Simulation summary

When Ca adatom on free-standing 1L 1H-MoS2 with one top-face S atom exchanged for O (at its adsorption site for approach from above) is calculated with r²SCAN+rVV10 (remark: the spin state depends on the k-mesh), the atomic moment of calcium by Hirshfeld analysis is 0.00 μ_B and the net magnetic moment (spin) is 2 μ_B.